Relaxed structures from a DFT study of interstitial N at the perfect basal screw dislocation in GaN (P63mc)

They can include metastable forms and reference structures, such as a clean host or a free molecule. Learned potentials proposed many of the starting structures, and made any amorphous part.

The defect in the dipole's cell (Ga288N289, charge +1), relaxed in r2SCAN:
577
Lattice="16.6421 -15.5336 1.5917 16.5744 15.5336 -1.592 0 0 12.7345" pbc="T T T"
N 23.272 7.445 -0.708
Ga 10.371 8.066 -0.6
N 21.44 4.864 -0.479
N 12.213 7.448 -0.457
Ga 21.436 8.097 -0.538
N 21.437 10.047 -0.491
Ga 12.224 5.496 -0.425
Ga 17.743 5.508 -0.372
N 17.741 7.458 -0.421
Ga 15.901 8.091 -0.392
N 15.9 10.042 -0.356
Ga 12.212 10.658 -0.415
Ga 17.74 10.681 -0.369
N 15.908 4.866 -0.344
N 17.733 12.631 -0.267
N 12.209 2.267 -0.219
Ga 15.897 2.915 -0.212
Ga 15.899 13.269 -0.199
N 15.928 -0.316 0.048
N 29.804 -0.33 0.127
Ga 12.243 0.321 0.139
Ga 31.628 0.327 0.054
N 3.868 2.277 0.237
Ga 21.413 -2.301 0.271
Ga 29.755 2.917 0.341
N 12.242 -2.916 0.356
N 10.435 -0.318 0.355
N 23.227 -2.975 0.533
Ga 10.412 -2.261 0.515
Ga 26.033 0.302 0.493
N 26.023 2.247 0.544
Ga 23.268 -4.922 0.617
Ga 7.611 2.904 0.562
N 7.612 4.855 0.608
N 10.4 -5.495 0.651
Ga 26.049 5.491 0.674
Ga 6.7 -4.84 0.935
Ga 24.202 2.9 0.934
N 24.209 4.844 0.917
Ga 24.203 8.095 0.867
N 27.019 -5.517 1.008
N 6.689 -2.886 0.97
Ga 9.444 5.484 0.968
N 9.429 7.437 0.97
Ga 20.507 5.509 1.119
N 20.506 7.457 1.063
Ga 13.139 8.084 1.147
Ga 20.505 10.683 1.121
Ga 4.855 -2.267 1.2
N 9.397 2.252 1.228
N 20.486 2.271 1.23
N 13.149 4.862 1.188
N 18.669 4.871 1.22
Ga 14.985 5.502 1.24
N 14.979 7.453 1.197
Ga 18.665 8.094 1.165
N 13.14 10.036 1.175
N 18.666 10.044 1.208
Ga 14.978 10.675 1.244
Ga 27.045 -2.273 1.31
Ga 6.648 0.355 1.34
Ga 18.65 2.923 1.327
Ga 18.662 13.269 1.332
N 28.855 -2.923 1.353
N 4.844 -0.317 1.432
N 24.257 -0.342 1.355
N 14.975 2.272 1.395
Ga 13.138 2.913 1.363
N 14.974 12.626 1.376
Ga 20.448 0.329 1.513
N 18.645 -0.322 1.586
N 32.55 -0.319 1.615
Ga 1.16 0.33 1.569
Ga 14.999 0.323 1.631
N 13.177 -0.319 1.742
N 15.013 -13.258 1.826
Ga 18.686 -12.613 1.805
N 15.002 -2.909 1.842
Ga 18.661 -2.273 1.802
Ga 28.87 0.326 1.755
N 18.692 -10.664 1.938
N 18.676 -5.497 1.948
N 20.491 -2.921 1.87
Ga 13.166 -2.268 1.917
N 27.071 -0.365 1.929
Ga 9.449 0.323 1.941
N 28.821 2.275 1.931
Ga 4.799 2.925 1.865
Ga 15.011 -10.029 1.969
Ga 20.53 -10.03 2.006
N 15.002 -8.08 1.999
Ga 18.683 -7.447 1.993
Ga 15.001 -4.859 1.962
Ga 20.51 -4.872 2
N 6.598 2.249 2.035
N 13.173 -10.671 2.058
N 20.522 -8.083 2.073
Ga 13.162 -7.447 2.078
N 13.165 -5.499 2.064
Ga 24.23 -2.278 2.081
Ga 26.985 2.895 2.129
N 24.237 -5.519 2.224
N 9.461 -2.899 2.152
N 26.981 4.845 2.24
Ga 6.66 5.484 2.191
N 9.463 -8.091 2.254
Ga 24.233 -7.471 2.285
Ga 9.47 -4.848 2.254
N 7.633 -5.487 2.502
Ga 23.276 5.503 2.522
N 23.272 7.452 2.475
Ga 26.06 -4.869 2.577
Ga 7.641 -2.249 2.55
N 23.241 2.264 2.577
N 10.389 4.854 2.596
Ga 10.366 8.084 2.577
Ga 21.434 8.097 2.643
N 21.436 4.872 2.705
N 12.207 7.453 2.727
N 21.436 10.047 2.692
N 3.922 -2.899 2.792
N 26.007 -2.914 2.769
N 7.696 -0.307 2.772
Ga 10.38 2.909 2.817
Ga 21.414 2.926 2.787
N 15.907 4.867 2.841
Ga 12.221 5.5 2.759
Ga 17.743 5.508 2.812
N 17.742 7.458 2.762
Ga 15.902 8.091 2.791
N 15.903 10.042 2.828
Ga 12.207 10.666 2.763
Ga 17.742 10.681 2.814
Ga 23.249 0.334 2.912
N 17.731 2.277 2.941
N 17.737 12.631 2.916
Ga 29.79 -2.262 2.98
N 12.209 2.266 2.965
Ga 15.894 2.918 2.973
Ga 15.905 13.269 2.982
N 2.089 -0.317 3.128
N 21.435 -0.327 3.083
Ga 3.91 0.341 3.075
N 15.914 -0.317 3.241
Ga 17.733 0.329 3.162
Ga 31.629 0.33 3.234
N 29.806 -0.322 3.301
Ga 12.243 0.321 3.323
N 17.766 -13.257 3.38
Ga 15.937 -12.614 3.424
N 17.749 -2.909 3.409
Ga 15.914 -2.267 3.417
Ga 21.43 -2.278 3.442
N 3.869 2.277 3.421
N 15.934 -10.667 3.549
Ga 17.771 -10.027 3.535
Ga 17.755 -4.859 3.529
N 12.243 -2.915 3.54
N 10.435 -0.318 3.539
Ga 29.757 2.921 3.519
N 21.46 -10.659 3.6
N 17.763 -8.078 3.583
Ga 15.923 -7.443 3.587
N 15.921 -5.494 3.559
N 21.447 -5.507 3.61
Ga 12.244 -10.035 3.667
N 12.233 -8.085 3.681
Ga 21.453 -7.457 3.674
Ga 12.24 -4.861 3.66
N 23.248 -2.921 3.654
Ga 10.413 -2.261 3.698
Ga 26.05 0.311 3.656
N 26.029 2.26 3.729
Ga 7.613 2.905 3.747
Ga 10.396 -7.442 3.827
N 10.4 -5.492 3.833
Ga 23.279 -4.871 3.768
N 7.614 4.856 3.793
N 23.293 -8.096 3.854
Ga 26.051 5.502 3.855
Ga 24.204 8.102 4.049
Ga 6.7 -4.839 4.118
Ga 24.206 2.919 4.107
N 24.214 4.864 4.099
Ga 9.444 5.493 4.149
N 9.428 7.449 4.149
N 27.01 -5.492 4.175
N 6.689 -2.886 4.153
N 20.505 7.462 4.247
Ga 20.506 5.515 4.302
Ga 13.138 8.088 4.328
Ga 18.665 8.096 4.349
Ga 20.505 10.686 4.304
Ga 4.855 -2.266 4.383
N 24.284 -0.344 4.442
N 9.397 2.252 4.412
N 20.488 2.276 4.41
N 13.148 4.865 4.371
N 18.67 4.872 4.404
Ga 14.983 5.505 4.423
N 14.978 7.456 4.381
N 13.139 10.04 4.353
N 18.666 10.046 4.393
Ga 14.979 10.676 4.425
N 28.851 -2.914 4.53
Ga 27.039 -2.253 4.471
Ga 6.648 0.356 4.523
Ga 13.136 2.916 4.547
Ga 18.653 2.923 4.51
Ga 18.661 13.27 4.516
N 4.844 -0.317 4.616
N 14.972 2.274 4.581
N 14.979 12.627 4.556
Ga 1.167 0.332 4.749
Ga 20.496 0.332 4.657
N 18.676 -0.316 4.757
N 32.559 -0.318 4.791
Ga 14.993 0.325 4.82
N 13.174 -0.319 4.929
Ga 28.881 0.333 4.93
N 15.014 -13.255 5.008
Ga 18.688 -12.611 4.987
N 15 -2.909 5.031
N 20.506 -2.909 5.047
Ga 18.673 -2.268 4.982
Ga 4.8 2.927 5.048
N 18.694 -10.662 5.121
N 18.683 -5.493 5.131
Ga 15 -4.858 5.148
Ga 13.165 -2.267 5.103
N 27.082 -0.347 5.108
Ga 9.449 0.322 5.125
N 28.829 2.282 5.113
N 13.175 -10.667 5.239
Ga 15.012 -10.027 5.152
Ga 20.531 -10.026 5.188
N 15.002 -8.079 5.184
Ga 18.686 -7.443 5.176
N 13.164 -5.497 5.248
Ga 20.518 -4.862 5.178
Ga 24.239 -2.269 5.222
N 6.598 2.25 5.219
N 20.525 -8.078 5.255
Ga 13.162 -7.445 5.261
N 9.461 -2.896 5.335
Ga 26.995 2.91 5.301
N 9.465 -8.082 5.436
N 24.235 -5.497 5.392
Ga 9.471 -4.844 5.436
N 26.986 4.858 5.42
Ga 6.662 5.49 5.372
Ga 24.231 -7.454 5.461
N 7.633 -5.481 5.686
Ga 7.64 -2.248 5.734
N 23.251 2.28 5.739
Ga 23.275 5.521 5.7
N 23.27 7.466 5.657
Ga 26.06 -4.855 5.752
N 10.389 4.857 5.777
Ga 10.366 8.091 5.756
Ga 21.432 8.105 5.826
N 26.014 -2.899 5.941
N 21.439 4.878 5.888
Ga 12.22 5.504 5.942
N 12.206 7.458 5.909
N 17.741 7.46 5.946
N 21.435 10.053 5.876
Ga 12.211 10.667 5.944
N 3.921 -2.897 5.976
N 7.695 -0.306 5.955
Ga 23.268 0.341 5.971
Ga 10.379 2.911 6
Ga 21.419 2.932 5.963
N 15.907 4.868 6.024
Ga 17.742 5.511 5.994
Ga 15.901 8.093 5.975
N 15.901 10.044 6.011
Ga 17.74 10.683 5.998
N 12.208 2.268 6.149
N 17.732 2.276 6.122
N 17.734 12.633 6.101
Ga 29.796 -2.261 6.155
N 21.455 -0.313 6.249
Ga 15.895 2.918 6.156
Ga 15.9 13.271 6.168
N 2.087 -0.315 6.313
Ga 3.909 0.342 6.26
Ga 17.748 0.328 6.335
N 15.926 -0.315 6.421
Ga 31.649 0.333 6.408
N 29.834 -0.321 6.464
Ga 12.241 0.322 6.508
N 17.769 -13.255 6.563
Ga 15.94 -12.611 6.604
N 17.759 -2.904 6.592
Ga 15.921 -2.266 6.601
Ga 21.445 -2.265 6.617
N 3.869 2.278 6.604
N 15.936 -10.663 6.732
Ga 17.773 -10.024 6.718
N 15.925 -5.491 6.742
Ga 17.761 -4.855 6.711
N 12.242 -2.913 6.725
N 10.434 -0.317 6.724
Ga 29.766 2.931 6.697
N 21.462 -10.656 6.782
Ga 12.249 -10.027 6.848
N 17.765 -8.075 6.766
Ga 15.926 -7.441 6.77
N 21.451 -5.498 6.793
Ga 12.24 -4.858 6.845
N 23.264 -2.909 6.828
Ga 26.067 0.33 6.788
N 12.235 -8.079 6.864
Ga 21.455 -7.45 6.856
Ga 23.283 -4.86 6.942
Ga 10.412 -2.261 6.883
N 26.039 2.279 6.903
Ga 7.612 2.907 6.93
N 23.295 -8.088 7.034
Ga 10.398 -7.435 7.01
N 10.401 -5.487 7.017
N 7.613 4.858 6.975
Ga 26.058 5.519 7.032
Ga 24.202 8.1 7.237
Ga 6.7 -4.838 7.302
N 6.689 -2.884 7.337
Ga 24.222 2.961 7.252
N 24.221 4.892 7.272
Ga 9.443 5.492 7.33
N 9.428 7.449 7.327
N 27.01 -5.482 7.354
N 20.504 7.469 7.429
N 24.287 -0.32 7.531
Ga 20.503 5.525 7.48
Ga 13.138 8.088 7.511
Ga 18.663 8.099 7.533
N 13.138 10.041 7.537
Ga 20.504 10.685 7.489
Ga 4.855 -2.266 7.568
Ga 27.055 -2.26 7.631
N 9.396 2.254 7.596
N 20.488 2.282 7.587
N 13.148 4.865 7.554
N 18.67 4.875 7.586
Ga 14.984 5.505 7.606
N 14.978 7.456 7.564
N 18.664 10.048 7.577
Ga 14.977 10.678 7.609
N 28.862 -2.914 7.707
Ga 6.647 0.356 7.707
Ga 13.138 2.916 7.73
Ga 18.65 2.926 7.689
N 14.971 12.63 7.742
Ga 18.66 13.27 7.7
N 4.843 -0.316 7.8
Ga 20.493 0.337 7.82
N 14.974 2.274 7.764
N 18.686 -0.316 7.937
Ga 1.163 0.332 7.937
N 32.552 -0.316 7.982
Ga 14.999 0.325 8.001
N 13.178 -0.318 8.111
Ga 28.941 0.343 8.08
N 15.02 -13.252 8.19
Ga 18.687 -12.611 8.171
N 15.002 -2.908 8.213
N 20.527 -2.895 8.234
Ga 18.685 -2.268 8.166
N 27.15 -0.339 8.202
Ga 4.799 2.927 8.231
N 18.695 -10.661 8.305
Ga 15.016 -10.024 8.335
N 18.689 -5.488 8.314
Ga 15.002 -4.857 8.331
Ga 13.167 -2.267 8.286
Ga 9.448 0.324 8.31
N 28.838 2.287 8.291
N 13.177 -10.66 8.422
Ga 20.532 -10.024 8.371
N 15.004 -8.076 8.367
N 20.527 -8.076 8.437
Ga 13.164 -7.442 8.445
Ga 18.688 -7.44 8.359
N 13.166 -5.495 8.432
Ga 20.524 -4.853 8.359
Ga 24.26 -2.25 8.388
N 6.598 2.251 8.402
N 9.46 -2.898 8.52
Ga 27.007 2.937 8.466
N 9.468 -8.071 8.618
Ga 24.234 -7.453 8.641
N 24.24 -5.492 8.57
Ga 9.47 -4.846 8.623
N 26.987 4.87 8.601
Ga 6.662 5.489 8.555
N 23.273 7.45 8.846
N 7.632 -5.482 8.871
Ga 26.065 -4.847 8.932
Ga 7.64 -2.248 8.918
Ga 23.194 0.494 8.923
N 23.237 2.384 8.876
Ga 23.282 5.498 8.894
Ga 10.369 8.079 8.934
N 10.388 4.858 8.961
Ga 21.435 8.097 9.013
N 26.027 -2.881 9.114
N 7.695 -0.306 9.139
Ga 21.393 2.969 9.141
N 21.428 4.9 9.072
Ga 12.222 5.5 9.126
N 12.209 7.453 9.092
N 17.742 7.459 9.13
N 21.436 10.048 9.06
Ga 12.21 10.668 9.127
N 3.92 -2.897 9.16
Ga 10.379 2.912 9.183
N 15.909 4.868 9.207
Ga 17.744 5.51 9.178
Ga 15.901 8.092 9.158
N 15.899 10.043 9.195
Ga 17.739 10.683 9.182
Ga 29.785 -2.259 9.345
N 12.208 2.268 9.332
N 17.736 2.277 9.305
Ga 15.897 2.918 9.339
N 17.732 12.633 9.285
N 21.499 -0.295 9.423
Ga 3.908 0.342 9.444
Ga 15.898 13.269 9.353
N 2.086 -0.316 9.499
Ga 17.754 0.329 9.517
N 15.931 -0.315 9.602
Ga 31.633 0.33 9.605
N 17.768 -13.256 9.747
N 29.805 -0.318 9.668
Ga 12.242 0.322 9.691
Ga 15.939 -12.612 9.791
N 17.761 -2.904 9.77
Ga 15.923 -2.266 9.782
Ga 21.476 -2.257 9.807
Ga 26.343 0.354 9.835
N 3.868 2.278 9.788
N 15.935 -10.664 9.917
Ga 17.772 -10.025 9.901
N 17.766 -8.075 9.948
N 15.927 -5.492 9.925
Ga 17.762 -4.855 9.894
N 12.242 -2.914 9.907
N 10.435 -0.317 9.907
Ga 29.759 2.919 9.891
N 21.462 -10.656 9.965
Ga 12.254 -10.024 10.035
N 12.237 -8.078 10.049
Ga 21.455 -7.454 10.037
Ga 15.926 -7.441 9.954
N 21.455 -5.5 9.973
Ga 12.24 -4.86 10.029
N 23.304 -2.897 10.029
Ga 23.284 -4.873 10.117
Ga 10.412 -2.261 10.067
N 26.07 2.268 10.072
Ga 7.612 2.906 10.113
N 23.298 -8.086 10.215
Ga 10.397 -7.441 10.199
N 10.401 -5.491 10.204
N 7.613 4.858 10.158
Ga 26.049 5.489 10.228
N 24.478 -0.079 10.269
Ga 24.203 8.096 10.42
N 27.014 -5.497 10.528
Ga 6.7 -4.839 10.487
N 6.688 -2.885 10.521
Ga 24.213 2.864 10.471
N 24.214 4.825 10.474
Ga 9.443 5.492 10.515
N 9.43 7.451 10.514
N 20.504 7.465 10.618
N 13.15 4.863 10.737
Ga 20.503 5.521 10.675
N 14.978 7.455 10.748
Ga 13.137 8.085 10.695
Ga 18.663 8.098 10.717
N 13.135 10.038 10.722
Ga 20.505 10.683 10.672
Ga 4.855 -2.266 10.751
Ga 27.028 -2.264 10.845
N 9.396 2.253 10.778
N 20.497 2.28 10.768
N 18.67 4.871 10.772
Ga 14.985 5.503 10.79
N 18.664 10.047 10.76
Ga 14.976 10.675 10.794
N 28.847 -2.912 10.896
Ga 6.647 0.356 10.891
N 14.976 2.273 10.946
Ga 13.139 2.914 10.913
Ga 18.654 2.922 10.876
N 14.97 12.626 10.926
Ga 18.66 13.269 10.884
N 4.843 -0.317 10.984
Ga 20.518 0.338 11.007
N 18.695 -0.314 11.111
Ga 1.16 0.33 11.121
N 32.549 -0.319 11.169
Ga 14.999 0.324 11.182
Ga 18.686 -2.266 11.342
N 24.137 -0.634 11.332
N 13.178 -0.319 11.293
Ga 28.882 0.319 11.318
N 15.016 -13.255 11.377
Ga 18.686 -12.612 11.356
N 15.002 -2.909 11.393
N 20.524 -2.91 11.398
Ga 4.799 2.926 11.415
N 18.693 -10.663 11.488
Ga 15.013 -10.028 11.521
Ga 18.686 -7.444 11.542
N 18.687 -5.493 11.496
Ga 15.002 -4.858 11.514
Ga 20.523 -4.866 11.54
Ga 13.167 -2.268 11.468
N 27.055 -0.357 11.454
Ga 9.448 0.323 11.492
N 28.827 2.27 11.484
N 13.174 -10.669 11.61
Ga 20.531 -10.028 11.553
N 15.003 -8.079 11.55
N 20.525 -8.081 11.617
Ga 13.164 -7.445 11.631
N 13.166 -5.497 11.616
N 6.598 2.25 11.585
N 9.46 -2.898 11.703
Ga 24.272 -2.562 11.733
Ga 26.992 2.894 11.682
Ga 6.661 5.486 11.739
N 9.463 -8.093 11.805
Ga 24.23 -7.458 11.827
N 24.236 -5.487 11.768
Ga 9.47 -4.847 11.806
N 26.983 4.842 11.794
N 7.633 -5.486 12.054
Ga 26.098 -4.921 12.135
Ga 7.641 -2.248 12.101
N 23.242 2.2 12.134
N 10.389 4.856 12.144
Ga 23.28 5.495 12.072
N 26.071 -2.978 12.336
N 3.92 -2.899 12.343
N 7.695 -0.306 12.322
Ga 21.414 2.92 12.335
Ga 10.38 2.91 12.366
Ga 29.783 -2.269 12.532
N 17.737 2.273 12.488
Ga 3.908 0.341 12.627
N 21.337 -0.352 12.673
N 2.086 -0.317 12.681
Ga 17.754 0.324 12.696
Ga 23.088 0.326 12.676
N 17.766 -13.257 12.931
N 17.76 -2.906 12.948
Ga 15.937 -12.615 12.976
Ga 15.922 -2.267 12.963
N 15.934 -10.667 13.101
N 21.46 -10.657 13.149
Ga 17.771 -10.027 13.085
N 17.765 -8.078 13.131
Ga 15.925 -7.443 13.138
N 15.925 -5.493 13.108
Ga 17.761 -4.858 13.076
Ga 12.245 -10.035 13.22
N 12.233 -8.086 13.232
Ga 21.446 -7.467 13.223
N 21.435 -5.518 13.163
Ga 12.239 -4.862 13.212
N 23.295 -8.09 13.401
Ga 10.395 -7.446 13.38
